Simulation summary

Within B3LYP-D4/C-PCM with no outer waters, [MnCl(OH)(H₂O)₄] in water (high-spin octahedral, S = 5/2) (remark: a structure keeps a stray imaginary mode) is found to have a Mn-Cl distance of 2.418 angstrom, a Mn–O(hydroxide) bond distance of 2.085 angstrom, a shortest Mn–O_w bond distance of 2.268 angstrom and a longest Mn–water bond distance of 2.369 angstrom.